Simulation summary

K3Ta2BiO9 (space group P-3m1, No. 164) by evGW0@PBEsol -> theoretical lowest direct bandgap 3.677 eV